When orthorhombic TaSe$_{2}$ [Fmm2] is calculated with HSEsol+SOC, the density of states within about 0.2 eV of the Fermi level is 0.492 states/eV per atom and the mean Fermi velocity is 3.862 10⁵ m/s.

We ran r2SCAN+rVV10 on trigonal Na$_{2}$IrF$_{6}$ [P$\bar{3}$1m] (P = 5 GPa) and found that its volume is 12.0 Å³ per atom.

When triclinic C$_{17}$H$_{13}$F$_{3}$O$_{5}$S [P$\bar{1}$] (P = 2 GPa) is calculated with rVV10, the change in volume is -9.977 %.

We ran WC on Ba4Ga3Ge [Pmm2] (remark: doubtful: it includes the strain energy of another functional's geometry) and found that its formation energy is -0.53 eV per atom.